1. I$_{12}$K$_{2}$La$_{6}$Os [P2$_{1}$/c, No. 14]: r2SCAN+rVV10 average Bader volume of K 25.2 Å^3, average Bader volume of La 24.6 Å^3, average Bader volume of Os 38.6 Å^3, average Bader volume of I 53.3 Å^3
2. Mg$_{9}$YZn$_{3}$ [C2/m, No. 12]: DFT-r2SCAN CIE 1976 lightness 90, CIE 1976 a* coordinate 0.00, CIELAB b* 1, CIE 1976 a,b chroma 1
3. Cs2TcH9 [P-62m]: DFT-r2SCAN density-of-states mass of conduction electrons 3.3 m_0, N$_{C}$ (300 K) 1.5e+20 cm^-3, E$_{CB2}$ − E$_{CB1}$ 0.00 eV, effective mass of a hole (m*$_{h}$) 18 m_0, hole density-of-states effective mass 20 m_0, valence band effective density of states N$_{v}$ at 300 K 2.3e+21 cm^-3
4. CsFeTiSe3 [P21/m]: r2SCAN+rVV10 site-projected magnetic moment of Fe 3.19 μB, site-projected magnetic moment of Ti -0.55 μB
5. As$_{2}$CaNi [Cmcm, No. 63]: DFT-r2SCAN real part ε$_{1}$ of the complex permittivity for 633 nm light -1.8, imaginary permittivity ε″ at 633 nm 11
6. C$_{6}$H$_{4}$N$_{3}$Cl [P$\bar{1}$, No. 2]: r2SCAN+rVV10 average Bader volume of C 8.6 Å^3, average Bader volume of H 5.6 Å^3, average Bader volume of N 13.7 Å^3, average Bader volume of Cl 28.0 Å^3
7. Ti6Co5Ga [Immm]: DFT-r2SCAN magnetization M 0.45 μB per atom
8. S$_{2}$SeZn$_{3}$ [Cc, No. 9]: DFT-r2SCAN rate of change of the band gap with pressure 61.6 meV/GPa, calculated bandgap volume deformation potential α$_{V}$ -4.54 eV, calculated volume deformation potential of the minimum direct band gap -4.54 eV, bulk modulus of elasticity 73.7 GPa
9. Ti2Pt3Cu2 [C2/m]: DFT-r2SCAN electron occupation of the 3d subshell per titanium atom 2.8, DOS-weighted average of E − E$_{F}$ over occupied Ti 3d states -2.92 eV, electron occupation of the 5d subshell per platinum atom 9.0, DOS-weighted average of E − E$_{F}$ over occupied Pt 5d states -4.10 eV, electron occupation of the 3d subshell per copper atom 9.7, DOS-weighted average of E − E$_{F}$ over occupied Cu 3d states -3.12 eV
10. Br$_{3}$ClCs$_{2}$Pd [Amm2, No. 38]: r2SCAN+rVV10 shifted to the HSE06 gap n(0) 1.75, ion-clamped dielectric constant 3.08, 589 nm refractive index 1.81, long-wavelength birefringence 0.209, Δn at 589 nm 0.259, Abbe no. 19
11. SnCl$_{4}$·3H$_{2}$O [P2$_{1}$/c, No. 14]: r2SCAN+rVV10 hole effective mass along the a axis 29 m_0, hole eff. mass (b direction) 31 m_0, hole effective mass along the c axis 42 m_0
12. Ag$_{2}$FeZr$_{6}$ [P$\bar{6}$2m, No. 189]: DFT-r2SCAN elastic modulus c$_{11}$ 143 GPa, elastic modulus c$_{12}$ 83.7 GPa, elastic modulus c$_{13}$ 83.3 GPa, elastic modulus c$_{33}$ 138 GPa, elastic modulus c$_{44}$ 28.6 GPa
13. dinickel boride (Ni$_{2}$B) [P$\bar{1}$, No. 2]: DFT-r2SCAN intensity reflection coefficient at 450 nm 49 %, intensity reflection coefficient at 550 nm 53 %, intensity reflection coefficient at 633 nm 56 %, intensity reflection coefficient at 650 nm 56 %
14. K$_{2}$HgCl$_{4}$·H$_{2}$O [Pbam, No. 55]: DFT-HSE06 calculated direct gap E$_{g}$^dir 3.96 eV, bandgap calculated with spin–orbit coupling (SOC) 3.93 eV, calculated min. direct gap (incl. SOC) 3.93 eV
15. Y5CoAg2 [Pbam]: DFT-r2SCAN electron occupation of the 4d subshell per yttrium atom 2.1, DOS-weighted average of E − E$_{F}$ over occupied Y 4d states -1.49 eV, electron occupation of the 3d subshell per cobalt atom 8.0, DOS-weighted average of E − E$_{F}$ over occupied Co 3d states -1.76 eV, electron occupation of the 4d subshell per silver atom 9.7, DOS-weighted average of E − E$_{F}$ over occupied Ag 4d states -5.34 eV
16. Ba3CdIrO6 [R-3c]: DFT-HSE06 highest Ir on-site moment magnitude within atom-centered spheres 0.51 μB